According to transition-state theory on r2SCAN+rVV10, the reaction O-H* + SiH(NMe2)3 → O-SiH(NMe2)2* + HNMe2 (SiH(NMe2)3 = tris(dimethylamino)silane) on a-SiO₂ slab with 4.1 surface OH per nm² (1.45 nm² surface unit cell, gas-phase pressure of 10 Pa) (remark: this method missed its lab check on sticking probabilities; one patch of a glass that a learned potential made; the slab has a lower form) has an Arrhenius activation energy of the surface reaction starting from the adsorbed state at 250 °C of 0.67 eV, a log10(ν / s⁻¹) of the reaction out of the adsorbed state at 250 °C of 12.4, a log10 of the surface reaction rate constant relative to the adsorbed state, k in s⁻¹, T = 250 °C of 5.9, a common logarithm of the rate coefficient for the reverse process (per second) at 250 °C of 3.6 and a log10 γ (γ = reaction probability per collision) at 250 °C of -2.8.
At the transition-state theory on rev-vdW-DF2//r2SCAN+rVV10 level, the reaction O-[C3H9Si]* + Ru(EtCp)2 → O-Ru(EtCp)* + [C3H9Si]EtCp (Ru(EtCp)2 = bis(ethylcyclopentadienyl)ruthenium) at a full inhibitor layer of (dimethylamino)trimethylsilane (bound by SiMe3(NMe2) + H* → SiC3H9* + C2H7N; 3.4 per nm²) on OH/H-terminated Si(100)-(2×1) (one of each per dimer, all OH on the same side of the dimer row) (1.18 nm² surface unit cell, gas-phase pressure of 10 Pa) (remark: not checked against measurements; crowded by its periodic images; from a constrained structure, not a true saddle; with estimated vibrations) shows an Arrhenius activation energy of the surface reaction starting from the adsorbed state at 250 °C of 6.69 eV and a log10 of the surface reaction rate constant relative to the adsorbed state, k in s⁻¹, T = 250 °C of -53.4.
According to transition-state theory on ωB97M-V//r2SCAN+rVV10, the reaction OH* + PhCOOH → C7H5O2* + H2O (PhCOOH = benzoic acid) on a-Al₂O₃ slab with 7.2 surface OH per nm² (1.11 nm² surface unit cell, gas-phase pressure of 10 Pa) (remark: r2SCAN+rVV10 missed its lab check on sticking probabilities; a lower path may exist; an unconfirmed saddle; includes a surface proton's move; one patch of a glass that a learned potential made; the slab has a lower form; with estimated vibrations) has an Arrhenius activation energy of the surface reaction starting from the adsorbed state at 250 °C of 0.49 eV and a log10 of the surface reaction rate constant relative to the adsorbed state, k in s⁻¹, T = 250 °C of 8.9.
According to transition-state theory on optB88-vdW//r2SCAN+rVV10, the reaction [C4H10O3P]H* + Hf(NEtMe)4 → [C4H10O3P]Hf(NEtMe)3* + HNEtMe (Hf(NEtMe)4 = tetrakis(ethylmethylamido)hafnium) at a full inhibitor layer of butylphosphonic acid (bound by BuPO3H2 → PC4H10O3* + ½ H2; 5.7 per nm²) on bare Ru(0001) (1.57 nm² cell, gas at 10 Pa) (remark: not checked against measurements; a lower path may exist; from a constrained structure, not a true saddle; the reference layer relaxed to a lower form; with estimated vibrations) has an Arrhenius activation energy of the surface reaction starting from the adsorbed state at 250 °C of 7.11 eV, a log10 of the surface reaction rate constant relative to the adsorbed state, k in s⁻¹, T = 250 °C of -58.8 and a log10 γ (γ = reaction probability per collision) at 250 °C of -70.3.